Computed values

According to MS2, Nb3TaC3 (niobium tantalum carbide) (R3m, no. 160) has a calculated band gap of 0.00 eV.